DFT results

When Th2SiP (R-3m, rhombohedral) (wavelength: 633, thickness: 10) is calculated with PBEsol, the minimum plasma energy over polarizations is 3.87 eV, the middle principal plasma frequency normalised by the highest is 0.92, the reflectance (633 nm) is 41 %, the plasmonic figure of merit −ε′/ε″ at 633 nm is 0.00, the CIELAB L* is 71 and the CIE a* is -2.
When BaCuSi (P63/mmc) is calculated with r²SCAN+rVV10, the minimum plasma energy over polarizations is 2.10 eV, the solar absorption efficiency of a flat surface is 43 %, the plasmonic figure of merit −ε′/ε″ at 633 nm is 0.51, the reflectance (633 nm) is 62 %, the visible light transmittance of a film 10 nm thick is 52 % and the polarization contrast in reflectance at 633 nm is 36 points.
We ran PBEsol on HfRe (Pm-3m) (wavelength: 800, thickness: 10) and found that its minimum plasma energy over polarizations is 7.79 eV, its reflectance (800 nm) is 79 %, its plasmonic figure of merit −ε′/ε″ at 800 nm is 1.82, its CIELAB L* is 69, its CIE a* is 1 and its b* component in CIE L*a*b* color space is -9.
When LiCaHg (P-6m2) (wavelength: 633, thickness: 10) is calculated with PBEsol, the minimum plasma energy over polarizations is 4.93 eV, the middle principal plasma frequency normalised by the highest is 1, the optical transmission window width above the lowest-energy plasmon is 0.00 eV, the reflectance (633 nm) is 85 %, the plasmonic figure of merit −ε′/ε″ at 633 nm is 2.94 and the CIELAB L* is 93.
When HfNb8C8 (P-31m) (wavelength: 633, thickness: 10) is calculated with PBEsol, the minimum plasma energy over polarizations is 2.51 eV, the middle principal plasma frequency normalised by the highest is 0.82, the reflectance (633 nm) is 60 %, the plasmonic figure of merit −ε′/ε″ at 633 nm is 0.25, the CIELAB L* is 78 and the CIE a* is 3.
When TaBr2F2 (Cmmm, orthorhombic) is calculated with r2SCAN, the minimum plasma energy over polarizations is 0.02 eV, the solar absorption efficiency of a flat surface is 74 %, the plasmonic figure of merit −ε′/ε″ at 633 nm is 0.00, the reflectance (633 nm) is 23 % and the visible light transmittance of a film 10 nm thick is 96 %.
We ran PBEsol on Sn4IrHf (P4/nbm, tetragonal) (wavelength: 633, thickness: 10) and found that its minimum plasma energy over polarizations is 3.09 eV, its middle principal plasma frequency normalised by the highest is 0.71, its reflectance (633 nm) is 51 %, its plasmonic figure of merit −ε′/ε″ at 633 nm is 0.00, its CIELAB L* is 77 and its CIE a* is 2.
When LiAl2 (I4/mmm) (wavelength: 633, thickness: 10) is calculated with PBEsol, the minimum plasma energy over polarizations is 5.57 eV, the middle principal plasma frequency normalised by the highest is 1, the reflectance (633 nm) is 75 %, the plasmonic figure of merit −ε′/ε″ at 633 nm is 0.56, the CIELAB L* is 91 and the CIE a* is -1.
We ran r2SCAN on Na2Ca5O5 (I4/mmm) (wavelength: 633, thickness: 10) and found that its minimum plasma energy over polarizations is 0.10 eV, its middle principal plasma frequency normalised by the highest is 1, its optical transmission window width above the lowest-energy plasmon is 2.85 eV, its reflectance (633 nm) is 19 %, its plasmonic figure of merit −ε′/ε″ at 633 nm is 0.38 and its CIELAB L* is 40.
When L12 Cu3Al (Pm-3m) (wavelength: 800, thickness: 10) is calculated with PBEsol, the minimum plasma energy over polarizations is 8.87 eV, the reflectance (800 nm) is 95 %, the plasmonic figure of merit −ε′/ε″ at 800 nm is 7.89, the CIELAB L* is 74, the CIE a* is 4 and the b* component in CIE L*a*b* color space is -8.
When SrPtIn2 (Cmcm) is calculated with r2SCAN, the minimum plasma energy over polarizations is 3.42 eV, the solar absorption efficiency of a flat surface is 42 %, the plasmonic figure of merit −ε′/ε″ at 633 nm is 0.08 and the reflectance (633 nm) is 51 %.
We ran r²SCAN+rVV10 on CaTeBrF (P4/nmm, tetragonal) and found that its minimum plasma energy over polarizations is 0.01 eV, its solar absorption efficiency of a flat surface is 66 %, its plasmonic figure of merit −ε′/ε″ at 1550 nm is 5.42, its reflectance (1550 nm) is 66 % and its polarization contrast in reflectance at 1550 nm is 83 points.
When AuSr (Pnma, orthorhombic) (wavelength: 633, thickness: 10) is calculated with PBEsol, the minimum plasma energy over polarizations is 3.07 eV, the middle principal plasma frequency normalised by the highest is 0.90, the reflectance (633 nm) is 61 %, the plasmonic figure of merit −ε′/ε″ at 633 nm is 0.78, the CIELAB L* is 75 and the CIE a* is 6.
When Lu4Se5 (I4/m) is calculated with r2SCAN, the minimum plasma energy over polarizations is 3.72 eV, the solar absorption efficiency of a flat surface is 58 % and the visible light transmittance of a film 200 nm thick is 18 %.
We ran PBEsol on SrY3Pd4 (Im-3m) (wavelength: 633, thickness: 10) and found that its minimum plasma energy over polarizations is 5.67 eV, its middle principal plasma frequency normalised by the highest is 1, its reflectance (633 nm) is 57 %, its plasmonic figure of merit −ε′/ε″ at 633 nm is 0.58, its CIELAB L* is 74 and its CIE a* is 5.
When Cu2NaS2 (P4_2/m, tetragonal) is calculated with r²SCAN+rVV10, the minimum plasma energy over polarizations is 0.45 eV, the solar absorption efficiency of a flat surface is 70 %, the plasmonic figure of merit −ε′/ε″ at 633 nm is 0.00 and the reflectance (633 nm) is 24 %.